Simulation summary

## a-GaZnO (Ga:Zn = 1:5), Zn atom (bonded to 3 O; to 4 O without the defect; 2.42 Å from the defect) at an O vacancy (charge +2; the missing O was bonded to 1 Ga and 3 Zn; nearest metals Zn at 2.3 Å, Zn at 2.4 Å, Ga at 2.7 Å, Zn at 2.7 Å and Zn at 3.2 Å)
DFT (r2SCAN) results
remark: such values missed their lab check; a learned potential made the glass
quadrupole coupling C_Q of ⁶⁷Zn: 57.0 MHz
field-gradient asymmetry η: 0.08

## reaction Ru(cod)* + O* → Ru* + cyclo[CH(O)CH2CH2CHCHCH2CH2CH]* on Ru(0001), cod: 1,5-cyclooctadiene
optB88-vdW//rev-vdW-DF2 results
remark: the same calculation in rev-vdW-DF2 missed its lab check; the saddle is only one stage's, and another may be higher; the barrier may be too low, as DFT didn't follow the whole path; DFT didn't follow the whole path
activation barrier from the separately adsorbed reactants: 2.56 eV

## Al(N(CH3)2)Br(ads) on Al3Ta(110) (Al-terminated)
rev-vdW-DF2 results
shortest bond from adsorbate Al to surface Ta: 2.63 Å
shortest bond from adsorbate Al to surface Al: 2.76 Å
shortest bond from adsorbate N to surface Al: 2.04 Å
Al-Br bond length within the adsorbate: 2.33 Å
Al-N bond length within the adsorbate: 1.95 Å
C-N bond length within the adsorbate: 1.48 Å

## a-InGaO (In:Ga = 1:1), Ga atom (bonded to 5 O at 1.82 to 2.31 Å), defect-free, quenched sample 2
r²SCAN with semicore states results
remark: such values missed their lab check; a learned potential made the glass
quadrupole coupling C_Q of ⁷¹Ga: -26.9 MHz

## InGaZnO4 (amorphous), O atom (bonded to 1 In and 2 Ga; 2.76 Å from the defect) at interstitial H (charge -1; as H on metal; nearest metals Zn at 1.7 Å, In at 1.8 Å, Ga at 2.9 Å, Zn at 3.0 Å and In at 3.2 Å)
HSE06 on r²SCAN geometries results
remark: such values missed their lab check; a learned potential made the glass; usually not the lowest form at this charge; includes a lasting rearrangement of the glass
quadrupole coupling C_Q of ¹⁷O: 4.14 MHz

## a-SiO2 with a surface OH coverage of 4.1 per nm², reaction AcOH → OAc* + H* (by O-H scission, opening one of the surface's Si-O bonds; AcOH = acetic acid), 1.45 nm² cell, gas at 10 Pa
transition-state theory on r²SCAN+rVV10 results
remark: this method missed its lab check on sticking probabilities; a lower path may exist; one patch of a glass that a learned potential made; the product can fall back, so it assumes a further step that takes 1 s; the slab has a lower form; with estimated vibrations
log10 of the net rate per site in s⁻¹, ignoring competing reactions (150 °C): -6.7
log10 of the net rate per site in s⁻¹, ignoring competing reactions (250 °C): -6.0
log10 of the net rate per site in s⁻¹, ignoring competing reactions (350 °C): -7.1
log10 of the net rate per site in s⁻¹, ignoring competing reactions (450 °C): -8.1

## a polycrystalline bcc W interconnect line with no liner, trench twice as deep as wide, 295 K, diffuse walls, grains as long as the conductor is wide
r²SCAN + a Boltzmann-Landauer line model results
remark: not checked against measurements; some of the line model's inputs missed their lab checks; the comparison may favor copper
ratio of its resistance to that of a Cu line with a 2 nm liner (10 nm wide trench): 1.23
ratio of its resistance to that of a Cu line with a 2 nm liner (20 nm wide trench): 2.12
ratio of its resistance to that of a Cu line with a 2 nm liner (50 nm wide trench): 2.72

## the Σ29 (423)[11-2] symmetric tilt grain boundary in L12 Al3Sc
PBEsol + Landauer transport results
remark: the same calculation in r2SCAN missed its lab check on pure metals' clean boundaries
specific resistance: 1.94 fΩ m²
mean electron reflection probability: 52.1 %
Landauer conductance per area: 0.2683 ×10¹⁵ S/m²

## the aqueous cleavage of the Si-N bond of Si(OH)3-NH2 (a cluster model of silicon nitride) by acid hydrolysis with H3O⁺, 6 further explicit waters, etchant at 1 mol/L, an alternative to the lowest path found, associative path
r²SCAN-D4/SMD//B3LYP-D4 results
remark: this method missed its lab check; ωB97M-V's Si-N barriers are far below those from measured etch rates
Gibbs energy barrier at 25 °C (largest rise from the reactants or any minimum reached first): 29.1 kJ/mol

## cubic Y2O3 (Ia-3), (H_{i}–H_{i}) defect complex, in its lowest form at each charge
hybrid DFT (HSE06) results
remark: not checked against measurements
lowest principal value of the elastic dipole (positive if it expands the crystal) (charge 0): 3.1 eV
middle principal value of the elastic dipole (positive if it expands the crystal) (charge 0): 4.3 eV
highest principal value of the elastic dipole (positive if it expands the crystal) (charge 0): 7.5 eV

## amorphous In-Zn oxide (In:Zn = 1:1), O atom (bonded to 2 In and 2 Zn; to 1 In and 2 Zn without the defect; 3.90 Å from the defect) at an O vacancy holding two H (charge 0; as two H on metals; the missing O was bonded to 4 In; nearest metals In at 2.1 Å, In at 2.1 Å, In at 2.3 Å, In at 2.5 Å and In at 3.5 Å)
DFT (r2SCAN) results
remark: such values missed their lab check; a learned potential made the glass; includes a lasting rearrangement of the glass
quadrupole coupling C_Q of ¹⁷O: 2.62 MHz
field-gradient asymmetry η: 0.27

## Si(100)-(2×1), with one F on each dimer atom, etch step (*Si)2(*SiF)SiF + MeOH(g) → (*Si)2(*SiF)Si(OCH3) + HF(g) (MeOH replacing F), 1.18 nm² cell
transition-state theory on HSE06-D3(BJ)//r²SCAN+rVV10 with a CCSD(T) cluster correction results
remark: r2SCAN+rVV10 missed its lab check on barriers
log10 of the rate of crossing the barrier in s⁻¹ (from the gas at 1 Torr, per free site, 25 °C): -6.8
log10 of the rate of crossing the barrier in s⁻¹ (from the gas at 1 Torr, per free site, 250 °C): -3.2
log10 of the rate of crossing the barrier in s⁻¹ (from the gas at 1 Torr, per free site, 600 °C): -1.2
log10 of the rate constant of crossing the barrier in s⁻¹ (from the adsorbed state, 25 °C): -3.1
log10 of the rate constant of crossing the barrier in s⁻¹ (from the adsorbed state, 250 °C): 3.5
log10 of the rate constant of crossing the barrier in s⁻¹ (from the adsorbed state, 600 °C): 7.0

## the first transition state in the aqueous cleavage of the Si-O bond of Si(OH)3-OSiH3 (a cluster model of SiO2) by water (helped by NH3), 3 further explicit waters, etchant at 1 mol/L, associative path; at this point: Si-O forms and H transfer
B3LYP-D4/C-PCM results
Si-O distance (bond to the leaving group): 1.684 Å
magnitude of the imaginary frequency: 556 cm-1
Si-O distance (forming bond): 2.081 Å
angle between the forming bond and the bond to the leaving group: 178 degrees

## elementary step CH3N(C)CH2CNCH3* + O* → CH3N(C)CH2CNCH2* + OH* on Ni(111)
r²SCAN+rVV10//rev-vdW-DF2 results
remark: not checked against measurements
reaction energy (each species adsorbed separately): 0.55 eV

## •Si≡Si3 defect near the Si2N2O/Si(001) interface, 1.0 Å into the Si from interface 2, total charge 0, reaction: Si• + HF → Si-F + H
DFT (r2SCAN) results
remark: one path at one site in one model; a route with other bond changes is lower; the released atom ends up bonded, not free; only H's modes are counted; not checked against measurements
zero-point correction to the forward barrier (with hydrogen): -0.176 eV
zero-point correction to the forward barrier (with deuterium): -0.125 eV
zero-point correction to the reverse barrier (with hydrogen): -0.110 eV
zero-point correction to the reverse barrier (with deuterium): -0.078 eV
zero-point correction to the reaction energy (with hydrogen): -0.066 eV
zero-point correction to the reaction energy (with deuterium): -0.047 eV

## free pair of neutral cobalt and technetium atoms, lowest electronic state found, positive if the Tc end is positive
scalar-relativistic r²SCAN results
dipole moment (0.25 Å apart): -0.89 D
dipole moment (0.3 Å apart): -0.85 D
dipole moment (0.35 Å apart): 0.66 D
dipole moment (0.4 Å apart): 0.76 D
dipole moment (0.45 Å apart): 2.46 D
dipole moment (0.5 Å apart): 1.79 D

## cubic AgAuCd2 (Fm-3m), r2SCAN structure
r²SCAN + spin-orbit coupling + Boltzmann transport with a constant mean free path results
remark: the same calculation in r2SCAN missed its lab check; the lattice has imaginary phonons at 295 K in one or more functionals
ordinary weak-field Hall coefficient at 295 K (negative if electron-like): 0.565 ×10⁻¹⁰ m³/C

## a Ge dangling bond (backed by three O) near the interface of GeO2 on Ge(001), 3.6 Å into the amorphous GeO2 from interface 2
hybrid DFT (HSE06) results
remark: one site in one model; this method missed its lab check
vertical level above valence band of Ge (charge -1 to 0): -0.19 eV
relaxation energy after the vertical transition (charge -1 to 0): 0.80 eV
mass-weighted displacement ΔQ between the charge states (0/-1): 3.8 amu^½ Å

## FeB-type TiSi, r2SCAN structure, axes b < c < a
LAK results
ballistic conductance per area (across the (111) plane): 0.239 ×10¹⁵ S/m²

## sinoite (Si2N2O), Zn_{Si} center, net spin 1 μB at charge -1 and 0 μB at charge -2
DD-r²SCAN results
remark: such values missed their lab check
relaxation energy (charge -1, from the geometry of charge -2): 1.02 eV
Huang Rhys factor (charge -1, from the geometry of charge -2): 17
effective phonon energy (charge -1, along the -1/-2 configuration coordinate): 52 meV
relaxation energy (charge -2, from the geometry of charge -1): 1.15 eV
Huang Rhys factor (charge -2, from the geometry of charge -1): 17
effective phonon energy (charge -2, along the -1/-2 configuration coordinate): 58 meV

## a-InGaZnO (In:Ga:Zn = 10:1:1), O atom (bonded to 3 In and 1 Ga; 3.52 Å from the defect) at interstitial H (charge -1; as a hydroxyl; nearest metals Zn at 2.3 Å, Ga at 2.4 Å, In at 2.6 Å, In at 2.6 Å and In at 2.9 Å)
LAK on r²SCAN geometries results
remark: such values missed their lab check; a learned potential made the glass; it may ionize in a larger cell; metals trap two of the electrons, and in HSE06 such forms are almost never as stable as charge +1; includes a lasting rearrangement of the glass
quadrupole coupling C_Q of ¹⁷O: -2.88 MHz

## hydroxylated monoclinic ZrO2(-111), with 4.5 bridging OH per nm², reaction O-H* + Ru(EtCp)2 → O-Ru(EtCp)* + EtCpH (Ru(EtCp)2 = bis(ethylcyclopentadienyl)ruthenium) at a full inhibitor layer of ethanol (bound by EtOH + OH* → C2H5O* + H2O; 4.5 per nm²), less one molecule per cell,, 1.33 nm² cell
r²SCAN+rVV10 results
reacting H-C distance at the transition state: 1.26 Å
reacting Ru-O distance at the transition state: 2.05 Å
reacting O-H distance at the transition state: 1.37 Å
reacting Ru-C distance at the transition state (shortest of 5): 2.30 Å
reacting Ru-C distance at the transition state (longest of 5): 3.06 Å

## zinc-blende ZnSe (F-43m)
r²SCAN + Boltzmann transport (3- and 4-phonon scattering) results
remark: only informally compared with measurements
lattice thermal conductivity at 300 K (isotopically pure): 19.3 W/(m K)

## Al7BN8 (Cm), Ta on Al's site, an ordered alloy, on the 4b site with 4 N neighbours at a mean 1.90 Å
hybrid DFT (HSE06) results
emission width at 300 K (hole capture at charge +1): 0.76 eV